Computed values

the gas-phase reaction cyclo[CH2CH2CH2CH2CH2CH2] → cyclo[CH2CH2CH2CH2CHCH] + H2 was studied in RPBE//ωB97M-V (remark: the same calculation in ωB97M-V missed its lab check on main-group barriers), where its single-step activation enthalpy at 298 K equals 453.7 kJ/mol.
*CHNH → *HCN + *H over Ru(0001) was studied in RPBE//rev-vdW-DF2 (remark: not checked against measurements), where its Δ_rE for separately adsorbed species equals 0.04 eV.
(Zn, Ti)-codoped GaN in the rocksalt structure (25% and 25% of cation sites, respectively) (fully relaxed, single Ga24Zn12Ti12N48 SQS) was studied in r²SCAN+rVV10, where its effective coordination number of N equals 5.7 and its mean interatomic distance from N to its bonded neighbors equals 2.111 angstrom.
H2 adsorbed on amorphous Si3N4 with 4.3 NH2 and 4.3 NH per nm², carrying the product of Ru(chd)(CO)3 → Ru(chd)(CO)2* + CO (A = 1.16 nm², P = 10 Pa) was studied in transition-state theory on ωB97M-V//r²SCAN+rVV10 (remark: not checked against measurements; one patch of a glass that a learned potential made; the slab has a lower form), where its log10 of the equilibrium fractional coverage by the intact molecule at 250 °C, ignoring reactions equals -6.6.
Within rev-vdW-DF2, the reaction Al(N(CH3)2)2(EtCp)* → Al(N(CH3)2)(EtCp)* + N(CH3)2* on Al/Ir-terminated IrAl(110) is found to have a TS Al···N distance (bond cleavage) of 2.47 angstrom, a transition-state imaginary-mode wavenumber with immobile slab atoms, sign dropped of 288 cm-1, a q_Bader(ads) at the TS of -0.28 e and a ZPE correction to E_a,fwd of -0.05 eV.
Within RPBE on rescaled rev-vdW-DF2 geometries, Ni-terminated δ-Ni2Si(100) with Mo substituted for one Ni atom 4.4 Å below the surface (unit cell with b < a < c) (remark: the same calculation in rev-vdW-DF2 missed its lab check on pure metals; the clean slab may be magnetic) is found to have an E_f(Mo_Ni) vs. solid Mo and FM bulk Ni of 0.95 eV.
Within r²SCAN+rVV10 on rescaled PBEsol geometries, atomic S_ads on the (111) face of cubic nickel (Ni) [Fm-3m] (unreconstructed stepped (557) surface with 12.0 Å wide terraces and close-packed A-type steps ({100}-type microfacets), one S every 7.3 Å along the step direction) (remark: not checked against measurements; a single point with large forces left, so relaxing it would change the energy) is found to have an E_terrace − E_step (total energies at the most stable site of each kind, positive if the step is preferred) of 0.61 eV, a shift in step-edge energy per unit length for terrace-to-step transfer of sulfur of -83 meV/Å, a log₁₀ of the step/terrace Boltzmann population ratio per site at 25 °C (lowest-energy site of each, dilute limit) of 10.3, a log₁₀ of the step/terrace Boltzmann population ratio per site at 200 °C (lowest-energy site of each, dilute limit) of 6.5 and a log₁₀ of the step/terrace Boltzmann population ratio per site at 400 °C (lowest-energy site of each, dilute limit) of 4.6.
Within PBE0-D3(BJ)//ωB97X-D3(BJ), the gas-phase ion-pair formation e⁻ + TiCl3(OMe) → TiCl3⁻ + OCH3⁺ (rearranged) + e⁻ (remark: not checked against measurements) is found to have a thermodynamic energy threshold E_thr at 0 K of 9.21 eV.
Within r²SCAN, Mg [Im-3m] (remark: the lattice has imaginary phonons at 295 K in one or more functionals) is found to have a unit cell dimension a of 3.557 angstrom.
Within optB88-vdW//r²SCAN+rVV10, bis(ethylcyclopentadienyl)ruthenium adsorbed on a full inhibitor layer of trimethoxy(propyl)silane (bound by Si(nPr)(OMe)3 + H* → SiC5H13O2* + CH4O; 1.8 per nm²) on TiN(111) capped by 1 ML O in the next-layer N positions, with one in three O bearing H (1.62 nm² supercell) (remark: not checked against measurements) is found to have a molecular ΔE_ads (negative for binding) of -1.03 eV.
the reaction MoF* → Mo* + F* on Si-terminated tetragonal MoSi2(112) precovered with 12.1 F per nm² (surface cell area 1.24 nm²) was studied in harmonic transition-state theory on optB88-vdW//rev-vdW-DF2 (remark: the same calculation in rev-vdW-DF2 missed its lab check on clean surfaces' barriers; the surface itself rearranges; the barrier may be too high, as the path starts above the reactants' lowest state; the layer rearranges into a higher form than its reference, and a lower one may exist; may include a further rebuilding of the surface; may be too fast, as any rise to the separated fragments isn't counted), where its log₁₀ of the forward rate constant k_f (s⁻¹) at 200 °C equals -15.1, its log₁₀ of the forward rate constant k_f (s⁻¹) at 300 °C equals -10.4 and its log₁₀ of the forward rate constant k_f (s⁻¹) at 400 °C equals -7.0.
Within r²SCAN-D4//ωB97X-D3(BJ), the gas-phase dissociative electron attachment e⁻ + AlHPh → AlH + Ph⁻ (remark: not checked against measurements) is found to have a thermodynamic energy threshold E_thr at 0 K of 1.66 eV.
Within rev-vdW-DF2, bond scission in Ta(HCl)(NH)* to give Ta(NH)* and HCl* on the N-terminated ε-TaN(10-11) slab (remark: this method missed its lab check; a lower path, on which other bonds change too, may exist; a reactant or product has no intact minimum; further bonds break past the saddle) is found to have an intrinsic activation energy of the surface step, from the adsorbed reactant of 0.59 eV.
Within r²SCAN, interstitial Cl in amorphous In-Zn oxide (In:Zn = 1:1) (charge -1, as a chloride ion, with Cl bonded to Zn at 2.51 Å, In at 2.58 Å, Zn at 2.70 Å, In at 2.80 Å, In at 2.89 Å) (remark: a learned potential made the glass) is found to have a highest local vibrational mode frequency of the defect (harmonic, frozen host) of 267 cm-1 and a net charge on that Cl (Bader partitioning) of -0.69 e.
thermally activated atomic layer deposition of IrSi on the Si termination of IrSi(011) (unit cell with b < a < c) by alternating exposure to [Ir(Me-amd)(CO)2] and then SiH3Cl (doses: 10 Pa for 2 s then 100 Pa for 10 s, with 5 s purges, Me-amd: N,N'-dimethylacetamidinate) was studied in a mean-field microkinetic model on RPBE//rev-vdW-DF2 (worse than guessing on published processes) (remark: this model missed its lab check; growth from the precursor alone may be false; the precursor already loosens a ligand as it lands; the model has no sink for the precursor's carbon, so any that stays limits growth; some by-products' volatility is assumed; no growth of IrSi, with solid C favoured; that may be false, as this functional puts deposition too far uphill), where its net Ir GPC at 100 °C equals 0.00 atoms/nm² and its net Si GPC at 100 °C equals 0.00 atoms/nm².
Within r²SCAN, C15 ScIr2 (r2SCAN-optimized geometry) (remark: the lattice has imaginary phonons at 295 K in one or more functionals) is found to have a specific Sharvin conductance, (001) plane of 0.391 ×10¹⁵ S/m², a specific Sharvin conductance, (110) plane of 0.372 ×10¹⁵ S/m² and a specific Sharvin conductance, (111) plane of 0.373 ×10¹⁵ S/m².
Within RPBE-D3//r²SCAN+rVV10, SiI4 adsorbed on α-cristobalite SiO2(101) with 2.4 OSiMe3 and 2.4 OH per nm² (coverage 0.61 per nm², intact) (remark: not checked against measurements; distant slab atoms move, so it may depend on the cell's size; one of several forms of this termination) is found to have an E_ad (negative values indicate attraction to the surface) of -0.50 eV.
an additional aluminum atom in the amorphous SnO2 matrix (+3 charge state, average over supercells) was studied in r²SCAN+rVV10 on r²SCAN geometries (remark: not checked against measurements; a learned potential made the glass; a lower path may be missing), where its E_m (10 Å, from lowest-energy site) equals 3.04 eV.
hydroxylated α-Al2O3(0001) (15.3 bridging OH per nm²) with adsorbed VOCl3 (coverage 0.73 × 10¹⁴ cm⁻², molecular state) was studied in HSE06-D3//r²SCAN+rVV10 (remark: not checked against measurements), where its E_ad (negative values indicate attraction to the surface) equals -0.62 eV.
Within rev-vdW-DF2, CH3NH adsorbed on the Co/Si-terminated CoSi2(110) surface is found to have a nearest-neighbour N_ads–Si_surf distance of 1.93 angstrom, a C-H bond length of the adsorbed species of 1.10 angstrom, a C-N bond length of the adsorbed species of 1.48 angstrom and a N-H bond length of the adsorbed species of 1.03 angstrom.
A substitutional Ag impurity at the La site (Ag_La) in hexagonal lanthanum oxide [P-3m1] (each chemical potential set to the energy per atom of the pure element) was studied in r²SCAN with HSE06 band edges (remark: not checked against measurements), where its formation energy with the Fermi level at midgap equals 7.97 eV and its preferred defect charge q with the electron chemical potential at mid-gap equals -2 e.
Within scalar-relativistic CCSD(T), a single gas-phase pair of neutral K and Lu atoms (lowest-lying state found, measured from the free-atom dissociation limit) (remark: not checked against measurements) is found to have a pair potential V(r) at r = 2.8 Å of 0.521 eV, a pair potential V(r) at r = 3 Å of 0.274 eV and a pair potential V(r) at r = 3.25 Å of -0.043 eV.
SiBr2_ads on molybdenum (110) was studied in rev-vdW-DF2 (remark: some starts fell apart, so it may be short-lived), where its nearest-neighbour Br_ads–Mo_surf distance equals 2.90 angstrom, its nearest-neighbour Si_ads–Mo_surf distance equals 2.45 angstrom and its Br-Si bond length of the adsorbed species equals 2.41 angstrom.
Within PBEsol + transition-state theory with r²SCAN vibrations, Cu-Al divacancy in CuAl2 [I4/mcm] (remark: the same calculation in r2SCAN missed its lab check on diffusion in compounds) is found to have a log10 of the defect diffusion coefficient along the c axis in cm²/s at 300 °C of -6.4.
Within vdW-DF2, NH2 on clean Rh(111) (coverage 1.01 × 10¹⁴ cm⁻², molecular state) is found to have a shortest interfacial N-Rh bond, adsorbate N to substrate Rh of 2.12 angstrom.
one adsorbed Ir atom at a B-type step (triangular microfacet) of Ir(111) with an alternating Ir–Ni step edge was studied in transition-state theory on r²SCAN+rVV10 with PBEsol's prefactor (remark: this method missed its lab check on barriers; the adatom is metastable, as it's lower once it enters or rearranges the surface; the slab's magnetism may be an artefact; the added element's arrangement is assumed), where its on-terrace surface-diffusion hopping rate per path at 25 °C equals 3.4e+06 s⁻¹, its on-terrace surface-diffusion hopping rate per path at 100 °C equals 5.1e+07 s⁻¹, its on-terrace surface-diffusion hopping rate per path at 250 °C equals 1.2e+09 s⁻¹ and its on-terrace surface-diffusion hopping rate per path at 400 °C equals 6.5e+09 s⁻¹.
SiHCl2_ad → SiCl2_ad + H_ad on PtSi (011) (Si-terminated, axes b < a < c) was studied in optB88-vdW//rev-vdW-DF2 (remark: the same calculation in rev-vdW-DF2 missed its lab check), where its intrinsic activation energy of the surface step, from the adsorbed reactant equals 0.58 eV.
the N_O defect in a-In-Ga-O (In/Ga = 3/1) (in place of an O atom that was bonded to Ga at 1.84 and 1.98 Å and In at 2.24 and 2.43 Å, Fermi level at the bottom of the conduction band, with 1/2 N2 and 1/2 O2 as references) was studied in r²SCAN (remark: a learned potential made the glass; not checked against measurements, and a related check on crystals missed; a single hole may be bound too weakly; one site in one model), where its charged-state formation energy (q = 0) equals 4.59 eV.
Within HSE06 on r²SCAN geometries, an In atom (bonded to 5 O; to 6 O without the defect; 2.37 Å from the defect) at an O vacancy (charge 0; the missing O was bonded to 1 In and 3 Ga; nearest metals Ga at 1.8 Å, Ga at 2.3 Å, Ga at 2.3 Å, In at 2.4 Å and Ga at 3.6 Å) in glassy InGaZnO4 (remark: such values missed their lab check, which had only other elements; a learned potential made the glass; it may ionize in a larger cell; the sign means little, as η is near 1) is found to have a nuclear quadrupole interaction constant C_Q(¹¹⁵In) of -165 MHz.
H_i near the a-Al2O3/a-In3GaZn2O8 interface (within amorphous Al2O3, 3.2 Å off interface 1, attached to 1 O in charge state q = +1, to 2 Al and 1 Zn in charge state q = -1) was studied in TASK (remark: one site in one model; its depth differs with its charge; the same calculation in HSE06 missed its lab check), where its effective correlation energy U for defect charge q = 0 equals -3.57 eV.
gaseous TiCl4(CO)⁻ (doublet, anion of: carbonyltetrachlorotitanium) was studied in ωB97X-D3(BJ), where its Hirshfeld spin population of the CO ligand equals 0.02.
a single Pt-for-Mo substitution 0.6 Å under the terminating Si plane of Mo3Si(110) was studied in rev-vdW-DF2, where its perpendicular height of platinum measured from the outermost atoms of the clean surface equals -0.48 angstrom, its Pt off-centering distance equals 0.24 angstrom, its d_min(Pt–Si) equals 2.51 angstrom, its d_min(Pt–Mo) equals 2.73 angstrom, its q_Bader(Pt) equals -0.87 e and its largest shift in a host atom's position equals 0.05 angstrom.